formula & case & method & remark & result \\
\hline
amorphous In-Ga-Zn-O (In:Ga:Zn = 2:1:3) & In atom (with a share of the trapped electrons; neighbours O at 2.10, 2.10 and 2.38 Å; nearest metal Zn at 2.64 Å; 1.61 Å from the defect) at an O vacancy (charge 0; the missing O was bonded to 2 In and 2 Zn; nearest metals In at 1.6 Å, Zn at 1.8 Å, In at 2.3 Å, Zn at 2.5 Å and Zn at 3.4 Å) & r2SCAN ΔSCF & not checked against measurements; a learned potential made the glass & core-level In 3d binding-energy shift (relative to its element's mean in the defect-free film) -0.27 eV \\
amorphous HfO2 on amorphous In2O3 & In atom (bonded to 6 O at 2.09 to 2.21 Å; 3.2 Å from the defect's centre; 2.2 Å into the amorphous In2O3 from the interface) at an In vacancy with added 3 H (charge +2; 3.5 Å into the amorphous In2O3 from the interface) in a stack & HSE06 ΔSCF & atoms' shifts narrowly missed their lab check; one small model of the interface; includes a wider rearrangement of the stack & core-level In 3d binding-energy shift (relative to the mean line inside the amorphous In2O3 without the defect) -0.13 eV \\
amorphous In-Ga-Zn-O (In:Ga:Zn = 3:1:1) & In atom (neighbours O at 2.14, 2.17, 2.23, 2.26 and 2.35 Å; H at 1.85 Å; nearest metal Zn at 3.11 Å; 1.85 Å from the defect) at interstitial H (charge -1; as H on metal; nearest metals In at 1.8 Å, In at 2.0 Å, Ga at 3.2 Å, Zn at 3.3 Å and Ga at 3.5 Å) & LAK ΔSCF on r2SCAN geometries & not checked against measurements; a learned potential made the glass; usually not the lowest form at this charge; without the cell's charged background, about 0.2 eV higher per unit of positive charge & core-level In 3d binding-energy shift (relative to its element's mean in the defect-free film) -0.07 eV \\
amorphous In-Ga-Zn-O (In:Ga:Zn = 10:1:1) & In atom (with a share of the trapped electrons; neighbours O at 2.00, 2.17, 2.30 and 2.65 Å; nearest metal In at 2.88 Å; 4.3 Å from the defect) at interstitial H (charge -1; as a hydroxyl; nearest metals In at 2.7 Å, In at 2.8 Å, In at 2.8 Å, In at 3.0 Å and In at 3.0 Å) & r2SCAN ΔSCF & not checked against measurements; a learned potential made the glass; metals trap two of the electrons, and in HSE06 such forms are almost never as stable as charge +1; includes a lasting rearrangement of the glass; without the cell's charged background, about 0.2 eV higher per unit of positive charge & core-level In 3d binding-energy shift (relative to its element's mean in the defect-free film) -0.07 eV \\
amorphous In-Ga-Zn-O (In:Ga:Zn = 5:1:3) & In atom (with a share of the trapped electrons; neighbours O at 2.18, 2.19, 2.28, 2.31 and 2.52 Å; nearest metal In at 2.91 Å; 1.89 Å from the defect) at an O vacancy with one H 2.5 Å away (charge -1; as H on metal; the missing O was bonded to 2 In, 1 Ga and 1 Zn; the metals nearest to the vacant site are In at 1.8 Å, In at 1.9 Å, In at 2.7 Å, In at 3.3 Å and Ga at 3.6 Å) & r2SCAN ΔSCF & not checked against measurements; a learned potential made the glass; it may ionize in a larger cell; metals trap two of the electrons, and in HSE06 such forms are almost never as stable as charge +1; without the cell's charged background, about 0.2 eV higher per unit of positive charge & core-level In 3d binding-energy shift (relative to its element's mean in the defect-free film) -0.37 eV \\
amorphous In$_2$O$_3$ (a-In$_2$O$_3$) & In atom (neighbours O at 2.10, 2.11, 2.14, 2.16 and 2.25 Å; nearest metal In at 3.23 Å; 2.61 Å from the defect) at interstitial H (charge +1; as a hydroxyl; nearest metals In at 2.6 Å, In at 2.7 Å, In at 2.7 Å, In at 2.9 Å and In at 2.9 Å) & LAK ΔSCF on r2SCAN geometries & not checked against measurements; a learned potential made the glass; without the cell's charged background, about 0.2 eV higher per unit of positive charge & core-level In 3d binding-energy shift (relative to its element's mean in the defect-free film) 0.34 eV \\
amorphous In-Ga-Zn oxide (In:Ga:Zn = 1:4:1) & In atom (with a share of the trapped electrons; neighbours O at 2.25, 2.26, 2.28 and 2.28 Å; nearest metal Ga at 2.93 Å; 4.62 Å from the defect) at interstitial H (charge -1; as a hydroxyl; nearest metals Ga at 2.4 Å, In at 2.7 Å, Ga at 3.0 Å, Ga at 3.3 Å and Ga at 3.4 Å) & HSE06 ΔSCF on r2SCAN geometries & not checked against measurements; a learned potential made the glass; metals trap two of the electrons, and in HSE06 such forms are almost never as stable as charge +1; includes a lasting rearrangement of the glass; without the cell's charged background, about 0.2 eV higher per unit of positive charge & core-level In 3d binding-energy shift (relative to its element's mean in the defect-free film) -0.26 eV \\
amorphous In-Ga-Zn oxide (In:Ga:Zn = 3:2:1) & In atom (with a share of the trapped electrons; neighbours O at 2.18, 2.21, 2.23 and 2.32 Å; nearest metal In at 3.19 Å; 1.69 Å from the defect) at an O vacancy (charge 0; the missing O was bonded to 3 In; nearest metals In at 1.7 Å, In at 2.0 Å, In at 2.3 Å, Ga at 3.0 Å and Ga at 3.5 Å) & r2SCAN ΔSCF & not checked against measurements; a learned potential made the glass & core-level In 3d binding-energy shift (relative to its element's mean in the defect-free film) -0.39 eV \\